Calculations on the (0001) surface of Ta2WCo9 in P-3m1 (12.4 Å film) with HSE06 yield a work function of 5.06 eV.
With PBEsol, we obtain for the (010) surface of Fe2Pd7 in Fmmm (11.3 Å film) a work function of 4.94 eV.
With r2SCAN, we obtain for the (1 1 0) surface of NbVMo2 in Fm-3m, No. 225 (6.6 Å slab) a work function of 4.69 eV.
Calculations on the (100) surface of TiIrCoGe in I-4m2 (9.6 Å film) with PBEsol yield a work function of 4.24 eV.
Calculations on the (1 1 0) surface of Ru2NiCu in P4/mmm, No. 123 (5.4 Å slab) with HSE06 yield a work function of 4.75 eV.
With PBEsol, we obtain for the (10-10) surface of Sc6MoAs2 in P-62m, No. 189 (18.8 Å slab) a work function of 2.94 eV.
Calculations on the (11-20) surface of Zr2C in R-3m (6.6 Å film) with LDA yield a work function of 3.30 eV.
Calculations on the (1 1 0) surface of YScAgCu in P4mm, No. 99 (9.5 Å slab) with HSEsol yield a work function of 3.38 eV.
Calculations on the (110) surface of WMoPt4 in P4/mmm (7.8 Å film) with r2SCAN yield a work function of 5.01 eV.
Calculations on the (100) surface of CaMnIrGe2 in I-4m2 (6.0 Å film) with r2SCAN yield a work function of 3.84 eV.
With HSE12s, we obtain for the (110) surface of La8PtAu2 in C2/m (5.0 Å film) a work function of 2.66 eV.
With optB86b-vdW, we obtain for the (1 0 1) surface of ZrNbN in P4/nmm, No. 129 (9.1 Å slab) a work function of 4.06 eV.
With r2SCAN, we obtain for the (1 0 1) surface of CuAl2Se4 in I-42m, No. 121 (14.3 Å slab) a work function of 5.97 eV.
With HSE06, we obtain for the (10-10) surface of In2AlAs3 in P-3m1, No. 164 (16.9 Å slab) a work function of 4.52 eV.
With r2SCAN, we obtain for the (11-20) surface of Ge6SiC in R3m, No. 160 (5.7 Å slab) a work function of 4.83 eV.
With r2SCAN, we obtain for the (10-10) surface of Y3Rh2PdIn3 in P-62m, No. 189 (6.5 Å slab) a work function of 3.22 eV.
Calculations on the (1 0 0) surface of CaRhBi in Pnma, No. 62 (10.9 Å slab) with HSE06 (remark: doubtful: this k-mesh is coarse for a metal) yield a work function of 4.00 eV.
Calculations on the (0 1 0) surface of NaO3 (sodium ozonide) in Imm2, No. 44 (10.8 Å slab) with PBEsol yield a work function of 5.38 eV.
With HSE12s, we obtain for a (100) film of Rh4NiZn (about 13 Å thick (on the ordered crystal's own axes)) a work function of 4.78 eV.
With vdW-DF3-opt1, we obtain for the (1 1 0) surface of ScZrRuAg in P4mm, No. 99 (9.0 Å slab) a work function of 4.07 eV.
Calculations on the (1 0 0) surface of GdScSi in I4/mmm, No. 139 (8.3 Å slab) with HSE06 yield a work function of 3.40 eV.
Calculations on the (1 0 0) surface of TiAl8 in I4/mmm, No. 139 (8.6 Å slab) with r2SCAN yield a work function of 4.20 eV.
Calculations on the (1 0 0) surface of AuAl in Pnma, No. 62 (9.3 Å slab) with PBEsol yield a work function of 4.32 eV.
Calculations on the (1 1 0) surface of Ta4GaB in P4/mcc, No. 124 (8.5 Å slab) with r2SCAN yield a work function of 4.04 eV.
With LDA, we obtain for the (1 1 0) surface of RuIr3 in P4/mmm, No. 123 (7.6 Å slab) a work function of 5.31 eV.
Calculations on the (001) surface of CaAuIn2 in Cmcm (11.3 Å film) with r2SCAN yield a work function of 4.15 eV.
Calculations on the (1 1 0) surface of VSnO4 in I4_1md, No. 109 (6.9 Å slab) with PBEsol (remark: doubtful) yield a work function of 5.64 eV.
Calculations on the (010) surface of Zr3NbN3 in Cmcm (9.0 Å film) with PBEsol yield a work function of 2.72 eV.
In the lab, Al (Fm-3m) shows a work function of 4.24 eV (298 K, contact potential difference). Calculations on the (11-20) surface of Al (aluminium) in R-3m, No. 166 (11.4 Å slab) with SCAN+rVV10 yield a work function of 4.23 eV.
With PBEsol, we obtain for the (110) surface of La2Ni in C2/m (10.5 Å film) a work function of 2.75 eV.
With PBEsol, we obtain for the (1 0 1) surface of Mg4Sc5Rh in P4/mmm, No. 123 (9.6 Å slab) a work function of 3.44 eV.
Calculations on the (1 1 0) surface of MoCr in Pm-3m, No. 221 (6.3 Å slab) with HSE06 (remark: doubtful) yield a work function of 4.75 eV.